| Formula | Space group | System | measured | Theory | Remark | Result |
|---|---|---|---|---|---|---|
| an isolated pair of neutral Sc and Pd atoms | - | lowest electronic state found, head-on collision, by centre-of-mass energy | - | scalar-relativistic ωB97M-V | not checked against measurements | distance of closest approach (at 1 eV) 1.734 Å; distance of closest approach (at 3 eV) 1.640 Å; distance of closest approach (at 10 eV) 1.472 Å; distance of closest approach (at 30 eV) 1.273 Å; distance of closest approach (at 100 eV) 1.025 Å; distance of closest approach (at 300 eV) 0.806 Å |
| hcp-Re (314̄2) twin GB | - | - | - | PBEsol + Landauer transport | the same calculation in r2SCAN missed its lab check | specific resistance 1.61 fΩ m²; mean electron reflection probability 65.6 %; Landauer conductance per area 0.4076 ×10¹⁵ S/m² |
| bixbyite In₂O₃ | No. 206 | Te atom occupying an O lattice site, defect charge of +2 | - | r2SCAN | such values missed their lab check, which had only other elements | initial-state In 3d binding-energy shift from the perfect crystal (one atom 2.6 Å from the defect's centre) 1.36 eV; initial-state In 3d binding-energy shift from the perfect crystal (one atom 2.8 Å from the defect's centre, the lower in value of 2 sorts there) 0.94 eV; initial-state In 3d binding-energy shift from the perfect crystal (one atom 2.8 Å from the defect's centre, the higher in value of 2 sorts there) 1.00 eV; initial-state In 3d binding-energy shift from the perfect crystal (one atom 3.3 Å from the defect's centre, the lower in value of 2 sorts there) 0.79 eV; initial-state In 3d binding-energy shift from the perfect crystal (one atom 3.3 Å from the defect's centre, the higher in value of 2 sorts there) 1.16 eV; initial-state In 3d binding-energy shift from the perfect crystal (one atom 3.5 Å from the defect's centre) 0.69 eV |
| amorphous InGaZnO4 of low density (4.75 g/cm³) | - | H atom (of a hydroxyl; nearest O at 1.014 and 1.55 Å; its O has Ga at 1.85 Å (which has 4 O), Zn at 1.93 Å (4 O)) at interstitial H (charge -1; as a hydroxyl; nearest metals Ga at 2.3 Å, Zn at 2.5 Å, Ga at 2.7 Å, Ga at 2.8 Å and Zn at 3.0 Å) | - | LAK on r²SCAN geometries | such values missed their lab check, which had only other elements; a learned potential made the glass; it may ionize in a larger cell; metals trap two of the electrons, and in HSE06 such forms are almost never as stable as charge +1; includes a lasting rearrangement of the glass | quadrupole coupling C_Q of ²H 0.158 MHz; field-gradient asymmetry η 0.20 |
| pair of neutral F and Ni atoms in vacuum | - | for the lowest-energy unrestricted determinant found | - | scalar-relativistic r²SCAN | - | expectation value of S² (0.9 Å apart) 0.75; expectation value of S² (1 Å apart) 0.76; expectation value of S² (1.1 Å apart) 0.76; expectation value of S² (1.2 Å apart) 0.76; expectation value of S² (1.3 Å apart) 0.79; expectation value of S² (1.4 Å apart) 0.84 |
| hydroxylated monoclinic HfO2(-111), with 2.3 terminal OH and 2.3 bridging OH per nm² | - | surface O atom (bonded to 3 Hf, and to Hf of the adsorbate; 1.2 Å below the adsorbate-free surface's top heavy atom) beside the adsorbed product of the step O-H* + Hf(OtBu)4 → O-Hf(OtBu)3* + tBuOH, coverage 0.76 per nm² | - | r²SCAN ΔSCF on r²SCAN+rVV10 geometries | its lab check passed, but had no case like this; the product may have lower forms | core-level O 1s binding energy (from the vacuum level of the adsorbate-free surface, calibrated to one measured line) 535.26 eV; core-level O 1s binding-energy shift (relative to the substrate's own line) 0.05 eV; initial-state part of the O 1s shift (relative to the substrate's own line) -0.01 eV; final-state (screening) part of the O 1s shift (relative to the substrate's own line) 0.06 eV |
| gaseous TaCl4Br⁻ | - | doublet, anion of: bromotetrachlorotantalum | - | ωB97X-D3(BJ) | - | largest Cl-Ta-Cl angle 180 degrees |
| gas-phase reaction MoBr4 + NH3 → MoBr3(NH2) + HBr | - | - | - | transition-state theory on ωB97M(2)//PBE0-D3(BJ) | not checked against measurements; the barrier from the reactants' complex may be much higher | log10 of the rate per molecule in s⁻¹ under 100 Pa of the co-reactant (200 °C) -4.5; log10 of the rate per molecule in s⁻¹ under 100 Pa of the co-reactant (300 °C) -3.0; log10 of the rate per molecule in s⁻¹ under 100 Pa of the co-reactant (400 °C) -2.0 |
| amorphous Si₃N₄, surface groups: 4.3 NH₂/nm² + 4.3 NH/nm² | - | reaction N-H* + MoO2Cl2 → N-MoO2Cl* + HCl at a full inhibitor layer of pinacolborane (bound by HBpin + H* → BC6H12O2* + H2; 1.7 per nm²), less one molecule per cell,, 1.16 nm² periodic slab, gas held at 10 Pa | - | transition-state theory on optB88-vdW//r²SCAN+rVV10 | not checked against measurements; its edge-sharing tetrahedra may be unusually reactive; one patch of a glass that a learned potential made; the slab has a lower form; with estimated vibrations | Arrhenius activation energy of the reaction from the adsorbed state (400 °C) 1.25 eV; log10 of the rate constant of the reaction from the adsorbed state in s⁻¹ (400 °C) 3.8; log10 of the reverse rate constant in s⁻¹ (400 °C) 9.9; Arrhenius activation energy of desorption of the gaseous product (400 °C) 0.54 eV; log10 of the rate constant of desorption of the gaseous product in s⁻¹ (400 °C) 11.3; log10 of the reaction probability per collision (400 °C) -2.2 |
| amorphous phase of In-Ga-Zn-O with 5:1:6 cation stoichiometry | - | Zn atom (bonded to 4 O at 1.91 to 1.97 Å), melt-quench model no. 2, without defects | - | LAK on r²SCAN geometries | such values missed their lab check; a learned potential made the glass | quadrupole coupling C_Q of ⁶⁷Zn -16.8 MHz |
| pair of neutral Si and Kr atoms in vacuum | - | lowest-energy state found, with respect to the isolated atoms | - | scalar-relativistic MP2 | not checked against measurements | interaction energy (0.5 Å apart) 1050.3 eV; interaction energy (0.6 Å apart) 594.7 eV; interaction energy (0.7 Å apart) 355.3 eV; interaction energy (0.8 Å apart) 228.4 eV; interaction energy (0.9 Å apart) 154.5 eV; interaction energy (1 Å apart) 107.1 eV |
| bare Ru(0001) | - | reaction Zr(NMe2)4 → C8H23N4Zr* + H* (by C-H scission; Zr(NMe2)4 = tetrakis(dimethylamido)zirconium), 1.01 nm² cell | - | optB88-vdW//r²SCAN+rVV10 | not checked against measurements | reaction energy (from the separated reactants to the adsorbed products) -3.66 eV |
| substrate-free ZrO₂ film with a thickness of 8 cation layers, cut parallel to the (010) plane of the polar Pca21 crystal | - | polar axis along c, 2 H₂O adsorbed on each surface per 27 Å² cell | - | r²SCAN+rVV10 | this method missed its lab check | surface energy (mean of both faces, relative to the crystal and free H2O at 0 K) -0.12 J/m²; energy change from the bare film (per H2O taken up, negative if favorable) -1.856 eV |
| TiN(111) covered by 2/3 ML O + 1/3 ML OH, both on the N sites that continue the bulk lattice | - | Cl atom (bonded to Mo; one of 2 alike) of intact adsorbed MoOCl4, adsorption density 1.08 nm⁻² | - | r²SCAN ΔSCF on r²SCAN+rVV10 geometries | not checked against measurements; an idealized termination; a bond of the surface opens | initial-state part of the Cl 2p3/2 shift (relative to Cl bonded to Mo in gaseous MoOCl4, after adding the adsorbate-free surface's work function) -2.78 eV |
| aqueous conversion of [In(C7H5O2)(H2O)5]²⁺ (octahedral, singlet, ligand bound by 1 carboxyl O) to [In(C7H5O2)(H2O)4]²⁺ (octahedral, singlet, ligand bound by 2 carboxyl O) | - | balanced by liquid water; ligand, in any protonation state: benzoate | - | PBE0-D3(BJ)/SMD//B3LYP-D4 with no outer waters | not checked against measurements | standard Gibbs energy change at 25 °C 14.8 kJ/mol |
| rutile GeO₂ | - | - | band gap 4.68 eV (rutile) | DD-PBE0 on r²SCAN+rVV10 geometries | - | calculated band gap 4.29 eV |
| the reaction Rh(CO)4* → Rh(CO)3* + CO* on Rh(111) | - | - | - | harmonic transition-state theory on optB88-vdW//rev-vdW-DF2 | the same calculation in rev-vdW-DF2 missed its lab check on barriers; no saddle, as the path falls straight to the products | log10 of the backward rate constant in s⁻¹ (300 °C, per site at unit coverages) 8.5 |
| La-substituted wurtzite AlN (4.17% cation-site substitution) | - | fully relaxed, single Al₄₆La₂N₄₈ SQS | - | PBEsol | - | static permittivity perpendicular to c (at fixed strain) 9.18; static permittivity along c (at fixed strain) 11.02 |
| CH₂C adsorbed on the Si-terminated TiSi(210) surface (b < c < a) | - | - | - | optB88-vdW//rev-vdW-DF2 | the same calculation in rev-vdW-DF2 missed its lab check | formation energy (against CH4(g) and H2(g)) 2.19 eV |
| wurtzite ZnO | P63mc | Pd on Zn's site, net spin 2 μB at charge 0 and 1 μB at charge -1 | - | r2SCAN | one charge would lose its carrier to a band; this method missed its lab check | transition level above valence band (0/-1) 1.58 eV; transition level below conduction band (0/-1) -0.32 eV |
| regular Al-O bond near the interface of Al2O3 on As-terminated In0.5Ga0.5As(001) | - | 1.0 Å into the amorphous Al2O3 from interface 1, the upper As-terminated (001) face of In0.5Ga0.5As against Al2O3, total charge 0, reaction: Al-O + H2 → Al-H + H-O | - | r²SCAN+rVV10 | one path at one site in one model; the bonds that change differ from those named; not checked against measurements | energy of the initial state relative to the neutral site alone and H2 in the gas 0.01 eV; energy of the transition state relative to the neutral site alone and H2 in the gas 2.22 eV; energy of the final state relative to the neutral site alone and H2 in the gas 1.93 eV |
| the aqueous cleavage of the Si-O bond of Si(OH)3-OSiH3 (a cluster model of SiO2) by HF with acetic acid | - | 3 further explicit waters, etchant at 1 mol/L, its parts already together, associative path | - | ωB97M-V/SMD//B3LYP-D4 | this method missed its lab check; a structure keeps a stray imaginary mode | electronic energy of the second intermediate relative to the separated reactants (adduct) -54.9 kJ/mol |
| an extra Sc atom in amorphous SiO2 | - | mean over cells' lowest sites | - | r2SCAN | not checked against measurements; a learned potential made the glass | transition level above valence band (+3/+2) 1.70 eV; transition level above valence band (+2/+1) 2.18 eV; transition level above valence band (+1/0) 4.51 eV |
| (Y, Ta) co-doped monoclinic Hf₀.₅Zr₀.₅O₂ (P21/c) with 12.5% Y and 12.5% Ta on the cation sites | - | fully relaxed, single Hf₁₂Zr₁₂Y₄Ta₄O₆₄ SQS | - | HSE06 on r²SCAN+rVV10 geometries | not checked against measurements | energy relative to the polar Pca21 phase -46.7 meV per formula unit |